First-principles data

According to r2SCAN with semicore states, an O atom (bonded to 3 In and 1 Zn at 2.02 to 2.28 Å) in amorphous indium gallium zinc oxide with an atomic ratio of In:Ga:Zn = 4:1:1 (defect-free, quenched sample 6) (remark: such values missed their lab check; a learned potential made the glass) has a ¹⁷O C_Q of 2.75 MHz.
At the LAK on r2SCAN geometries level, an O atom (bonded to 1 In and 2 Ga; 2.43 Å from the defect) at an O vacancy holding two H (charge +2; as one H on metal and a hydroxyl; the missing O was bonded to 3 Ga; nearest metals Ga at 1.8 Å, Ga at 2.3 Å, Ga at 2.7 Å, Ga at 3.0 Å and Ga at 3.0 Å) in amorphous indium gallium oxide with an atomic In:Ga ratio of 1:2 (remark: such values missed their lab check; a learned potential made the glass) shows a ¹⁷O C_Q of 5.56 MHz.
At the LAK on r2SCAN geometries level, an O atom (bonded to 1 Ga and 3 Zn; 3.14 Å from the defect) at interstitial H (charge -1; as H on metal; nearest metals Zn at 1.6 Å, Zn at 1.8 Å, Zn at 2.6 Å, Ga at 2.9 Å and Ga at 3.4 Å) in amorphous indium gallium zinc oxide with an atomic ratio of In:Ga:Zn = 1:3:6 (remark: such values missed their lab check; a learned potential made the glass; usually not the lowest form at this charge; includes a lasting rearrangement of the glass) shows a ¹⁷O C_Q of -2.79 MHz.
At the r2SCAN with semicore states level, an O atom (bonded to 3 In and 1 Zn at 1.92 to 2.28 Å) in amorphous indium gallium zinc oxide with an atomic ratio of In:Ga:Zn = 3:1:1 (defect-free, quenched sample 6) (remark: such values missed their lab check; a learned potential made the glass) shows a ¹⁷O C_Q of -1.05 MHz.
According to LAK on r2SCAN geometries, an O atom (bonded to 2 Ga and 1 Zn at 1.84 to 1.97 Å) in amorphous gallium zinc oxide with an atomic Ga:Zn ratio of 2:1 (defect-free, quenched sample 5) (remark: such values missed their lab check; a learned potential made the glass) has a ¹⁷O C_Q of 5.07 MHz.
At the r2SCAN with semicore states level, an O atom (bonded to 1 In and 3 Zn at 1.93 to 2.18 Å) in amorphous indium gallium zinc oxide with an atomic ratio of In:Ga:Zn = 1:1:4 (defect-free, quenched sample 5) (remark: such values missed their lab check; a learned potential made the glass) shows a ¹⁷O C_Q of -3.94 MHz.
According to HSE06 on r2SCAN geometries, an O atom (neighbours Ga at 1.90 Å (which has 4 O), Ga at 1.94 Å (4 O), Zn at 2.00 Å (4 O), Zn at 2.22 Å (4 O); 2.38 Å from the defect) at an O vacancy with one H 2.4 Å away (charge -1; as H on metal; the missing O was bonded to 3 Ga; the metals nearest to the vacant site are Ga at 1.5 Å, Ga at 1.7 Å, Ga at 2.1 Å, Ga at 3.1 Å and Zn at 3.4 Å) in amorphous gallium zinc oxide with an atomic Ga:Zn ratio of 5:1 (remark: such values missed their lab check; a learned potential made the glass; metals trap two of the electrons) has a ¹⁷O C_Q of 3.77 MHz and a quadrupolar asymmetry of 0.51.
According to LAK on r2SCAN geometries, an O atom (bonded to 1 Ga and 2 Zn; 3.11 Å from the defect) at interstitial H (charge -1; as a hydroxyl; nearest metals Ga at 2.3 Å, Zn at 2.6 Å, Zn at 2.7 Å, Ga at 2.7 Å and Ga at 3.4 Å) in amorphous Ga-Zn oxide (Ga:Zn = 1:5) (remark: such values missed their lab check; a learned potential made the glass; metals trap two of the electrons, and in HSE06 such forms are almost never as stable as charge +1) has a ¹⁷O C_Q of 5.15 MHz.
At the LAK on r2SCAN geometries level, an O atom (bonded to 2 In and 2 Zn at 1.88 to 2.16 Å) in amorphous indium gallium zinc oxide with an atomic ratio of In:Ga:Zn = 2:1:3 (defect-free, quenched sample 6) (remark: such values missed their lab check; a learned potential made the glass) shows a ¹⁷O C_Q of 0.73 MHz.
According to LAK on r2SCAN geometries, an O atom (bonded to 2 Ga and 1 Zn; 3.10 Å from the defect) at an O vacancy (charge 0; the missing O was bonded to 2 Ga and 1 Zn; nearest metals Ga at 1.6 Å, Zn at 1.7 Å, Ga at 2.2 Å, Ga at 2.6 Å and In at 3.3 Å) in amorphous indium gallium zinc oxide with an atomic ratio of In:Ga:Zn = 1:4:1 (remark: such values missed their lab check; a learned potential made the glass) has a ¹⁷O C_Q of 5.55 MHz.
At the LAK on r2SCAN geometries level, an O atom (bonded to 2 Ga and 1 Zn at 1.82 to 2.02 Å) in amorphous gallium zinc oxide with an atomic Ga:Zn ratio of 1:1 (defect-free, quenched sample 7) (remark: such values missed their lab check; a learned potential made the glass) shows a ¹⁷O C_Q of 4.54 MHz.
According to LAK on r2SCAN geometries, an O atom (bonded to 4 Zn; 3.71 Å from the defect) at interstitial H (charge -1; as H on metal; nearest metals Zn at 1.5 Å, Zn at 1.8 Å, Zn at 2.1 Å, Zn at 2.7 Å and Zn at 3.1 Å) in amorphous indium zinc oxide with an atomic In:Zn ratio of 1:3 (remark: such values missed their lab check; a learned potential made the glass; usually not the lowest form at this charge) has a ¹⁷O C_Q of 1.65 MHz.